First-principles data

Formula  Space group  Case  Functional  Remark  Result
KCr₅S₈  C2/m  neutral vacancy on the S sublattice (VS) (site 1 of 4), periodic cell with 28 atoms  HSE06  not the ground state  calculated largest energy gap near the Fermi level 0.656 eV; calculated electronic gap between occupied and empty levels 0.162 eV; total magnetic moment per cell 32 Bohr magnetons; maximum atom-resolved spin moment 3.345 Bohr magnetons
SrTiN₂  -  (100)-oriented film, thickness ≈ 10 Å, Zr substituted for the outermost Ti  HISS+SOC  -  calculated minimum direct energy gap 2.448 eV
BaCo2Si2  I4/mmm  (101) surface, 11.1 Å film  HSE06  doubtful: it includes the strain energy of another functional's geometry  surface energy γ 1.51 J m⁻²
CaPtSn  P6̄2m  (101̄0) surface plane, film 6.4 angstroms in thickness  r²SCAN+SOC  doubtful: it includes the strain energy of another functional's geometry  surface energy γ 0.98 J m⁻²
Ru₄Pt₃  I4/mmm  -  PBEsol  -  density of states within about 0.4 eV of the Fermi energy 0.904 states/eV per atom
epsilon-ditungsten carbide  -  Cr dopant on a W site (CrW), site fraction 1/18  r²SCAN  -  ΔE_sub 0.22 eV
copper metasilicate  Pmma  C dopant on an O site (CO) (2-fold site), site fraction 1/24  PBEsol  not the ground state  total magnetic moment per cell 10 Bohr magnetons; maximum atom-resolved spin moment 1.130 Bohr magnetons
Rh₇Ga  Fm3̄m  neutral B interstitial defect (Bᵢ), periodic cell with 32 atoms  HSE06  doubtful: the average over energy may be far from the value at the Fermi level itself, and can even change the other way  density of states within about 0.4 eV of the Fermi energy 0.664 states/eV per atom